Simulation summary

LuAgLi2Cl6 (space group C2/m, no. 12) by DFT (r2SCAN) -> heat of formation -1.97 eV atom⁻¹
Sr2NBr (space group R-3m, no. 166) by hybrid DFT (HSE06) -> heat of formation -1.35 eV atom⁻¹
Ni3Li2F8 (space group R-3m, no. 166) by r²SCAN+U -> heat of formation -2.53 eV atom⁻¹
WNa3O3F3 (space group R3, no. 146) by r²SCAN+rVV10 -> heat of formation -2.74 eV atom⁻¹
GdNa2I5 (space group C2/m, no. 12) by r²SCAN+rVV10 -> heat of formation -1.48 eV atom⁻¹
KMgFeH7 (space group R3) by DFT-PBE -> heat of formation -0.06 eV atom⁻¹
V5Li2F12 (space group R-3, no. 148) by DFT-PBE -> heat of formation -2.54 eV atom⁻¹
KTP-type KGeO5P by DFT (r2SCAN) -> heat of formation -2.24 eV atom⁻¹
TaMnO3F (space group Pc, no. 7) by r²SCAN+U -> heat of formation -2.97 eV atom⁻¹
CoFeCrSi (space group F-43m, no. 216) by DFT-PBE -> heat of formation -0.28 eV atom⁻¹
SrBe2P2 (space group I4/mmm) by LAK -> heat of formation -0.77 eV atom⁻¹
Zn17Pr2 (space group R-3m, no. 166) by DFT-PBE -> heat of formation -0.26 eV atom⁻¹
OsCoU2 (space group P2_13, no. 198) by DFT (r2SCAN) -> heat of formation -0.12 eV atom⁻¹
Li3LuO3 (space group P-31m) by hybrid DFT (HSE06) -> heat of formation -2.45 eV atom⁻¹
AuAgRbCs (space group F-43m, no. 216) by DFT (r2SCAN) -> heat of formation -0.09 eV atom⁻¹
BaCaC2O6 (space group R-3c, no. 167) by PBE0 -> heat of formation -2.36 eV atom⁻¹